Calculated properties

| Compound | System | Method | Smallest bond length between Al of the adsorbate and Cu of the surface [Å] | Shortest adsorbate-surface Al-Al bond length [Å] | Smallest bond length between O of the adsorbate and Al of the surface [Å] | Al–C bond length in the adsorbate [Å] | Maximum C–C bond distance in the adsorbate [Å] | Al–O bond length in the adsorbate [Å] |
|---|---|---|---|---|---|---|---|---|
| Al(C2H5)(dmap) adsorbed on Al/Cu-terminated θ-CuAl2(101) | dmap: 1-dimethylamino-2-propoxide | rev-vdW-DF2 | 2.38 | 2.89 | 1.88 | 1.99 | 1.53 | 1.90 |